PBEsol run on AlOPZn (Pca21, #29) finished: effective mass of electrons = 0.22 m₀
r2SCAN run on Cd4ZnSe5 (I-4m2) finished: effective mass of electrons = 0.10 m₀